{"formula": "dissociation of adsorbed Cp into adsorbed cyclo[CCHCHCHCH] and an adsorbed H atom on Ru(10-11)", "xc": "optB88-vdW//rev-vdW-DF2", "remark": "not checked against measurements", "surface reaction energy ΔE, each adsorbate in its own cell [eV]": 0.06}
{"formula": "gas-phase reaction AlMe2Cl(OMe2) → AlMe2Cl + Me2O", "xc": "a collision-limit estimate on ωB97M(2)//PBE0-D3(BJ)", "remark": "not checked against measurements", "log10 of the upper-bound first-order rate constant (s⁻¹) in the high-pressure limit at 200 °C": 7.6, "log10 of the upper-bound first-order rate constant (s⁻¹) in the high-pressure limit at 300 °C": 9.4, "log10 of the upper-bound first-order rate constant (s⁻¹) in the high-pressure limit at 400 °C": 10.7}
{"formula": "amorphous In-Ga-Zn-O (In:Ga:Zn = 5:1:3)", "case": "In atom (bonded to 4 O; to 5 O without the defect; 1.93 Å from the defect) at an O vacancy (charge 0; the missing O was bonded to 3 In and 1 Zn; nearest metals In at 1.7 Å, In at 1.9 Å, Zn at 2.2 Å, In at 2.7 Å and In at 3.5 Å)", "xc": "r²SCAN", "remark": "such values missed their lab check, which had only other elements; a learned potential made the glass", "C_Q(¹¹⁵In) [MHz]": 213, "electric field gradient asymmetry parameter": 0.67}
{"formula": "substrate-free Hf₀.₅Zr₀.₅O₂ film with a thickness of 12 cation layers, cut parallel to the (011) plane of the polar Pca21 crystal", "case": "[001] polar axis, Hf and Zr on alternating atomic planes, coverage per 37 Å² of 1 OH⁻ (positive face) and 1 H⁺ (negative face)", "xc": "r²SCAN on r²SCAN+rVV10 geometries", "remark": "not checked against measurements", "surface formation energy (mean of both faces, relative to the crystal and free H2O at 0 K) [J/m^2]": 1.2, "ΔE vs. bulk m-phase (P21/c) and free H₂O at 0 K [meV per cation]": 284.1, "bulk energy difference ΔE, parent phase minus monoclinic (P21/c) phase [meV per cation]": 54.6}
{"formula": "AlN(10-10) surface terminated by one NH₂ per top-layer Al and one H per top-layer N", "case": "reaction N-H* + AlMe3 → N-AlMe2* + CH4 (first ligand exchange), in-plane supercell area 0.93 nm²", "xc": "r²SCAN+rVV10", "remark": "other bonds change too", "Bader atomic charge Q(H) of the reacting atom in the transition-state structure [e]": 0.40, "Bader atomic charge Q(Al) of the reacting atom in the transition-state structure [e]": 2.43, "Bader atomic charge Q(C) of the reacting atom in the transition-state structure [e]": -0.62}
{"formula": "silicon (Si)", "sg": "Fd-3m, #227", "case": "cleavage fracture on a (110) plane decorated with Ge_Si substitutional defects, Ge coverage 1.19 atoms nm⁻² or 1 per 4 primitive 1×1 cells, no net cell charge, cleavage through a 1.92 Å interlayer gap", "xc": "r²SCAN+rVV10 on r²SCAN geometries", "remark": "not checked against measurements", "change in relaxed work of separation per Ge atom (bulk-to-surface segregation energy, negative if embrittling) [eV]": -0.30, "relaxed (W_sep − W_sep,pure)/W_sep,pure [%]": -1.6, "energy per unit cross-sectional area to cleave into two relaxed surfaces [J/m^2]": 3.67}
{"formula": "surface step AlH₂(N(CH₃)₂)* → AlH₂* + N(CH₃)₂* on the Al/Ir-terminated IrAl(110) surface", "xc": "r²SCAN+rVV10//rev-vdW-DF2", "remark": "this method puts whole depositions too far uphill; a bond is so stretched that an adsorbate may be little more than its pieces", "surface reaction energy ΔE, each adsorbate in its own cell [eV]": 0.82}
{"formula": "TiN(100) (clean surface)", "case": "reaction MoF6 → MoF6* (between the inhibitors) at a full inhibitor layer of butanethiol (bound by BuSH → C4H9S* + ½ H2; 5.6 per nm²), less one molecule per cell,, supercell area 1.78 nm², p_gas = 10 Pa", "xc": "transition-state theory on rev-vdW-DF2//r²SCAN+rVV10", "remark": "not checked against measurements; from a constrained structure, not a true saddle; the inhibitors move aside, over an unknown barrier; the reference layer relaxed to a lower form; the top may be a constrained point on the way into the layer; with estimated vibrations", "decadic logarithm of the reverse reaction rate constant, k in s⁻¹, at 400 °C": 0.2, "base-10 logarithm of the reactive sticking coefficient, 400 °C": -0.2}
{"formula": "gas-phase formation of MoO₂(SiCl₃)F and HF from MoO₂F₂ and SiHCl₃ by silylation", "xc": "r²SCAN-D4//ωB97X-D3(BJ)", "remark": "not checked against measurements; a species has a lower, rearranged form", "molar reaction enthalpy ΔrH at T = 298 K [kJ/mol]": 131.8}
{"formula": "IGZO (InGaZnO₄)", "sg": "P2/m, #10", "case": "Ga_Zn–Li_Zn, ordered cation arrangement, most stable geometry at each charge q", "xc": "HSE06", "remark": "not checked against measurements", "relaxation volume in charge state +1 with the Fermi level at the valence band maximum [Å3]": -0.5, "charge-state +1 relaxation volume, Fermi level pinned to the conduction band edge [Å3]": 3.2}
{"formula": "hydroxylated m-ZrO₂(-111) with 4.5 bridging OH/nm²", "case": "reaction [C5H7O2]* + Ru(tmm)(CO)3 → [C5H7O2]Ru(tmm)(CO)2* + CO (Ru(tmm)(CO)3 = tricarbonyl(trimethylenemethane)ruthenium) at a full inhibitor layer of acetylacetone (enol) (bound by Hacac + OH* → C5H7O2* + H2O; 3.0 per nm²), less one molecule per cell,, in-plane cell area 1.33 nm²", "xc": "HSE06-D3(BJ)//r²SCAN+rVV10", "remark": "not checked against measurements; from a constrained structure, not a true saddle; the reference layer relaxed to a lower form", "ΔETS (vs. separated reactants) [eV]": 1.67, "energy barrier with respect to the adsorbed state [eV]": 2.34}
{"formula": "one Y atom on suspended single-layer 1H-MoSe₂ containing one Mo vacancy", "xc": "RPBE on r²SCAN+rVV10 geometries", "remark": "the same calculation in r2SCAN+rVV10 missed its lab check", "binding energy at the most stable site, relative to the free atom (positive = bound) [eV]": 8.80, "ETS − E_free atom for penetration through the sheet [eV]": -5.00, "energy at the most stable site relative to an adatom on the pristine sheet [eV]": -7.40, "energy change from an adatom on the pristine sheet to the transition state for crossing the sheet [eV]": -3.60}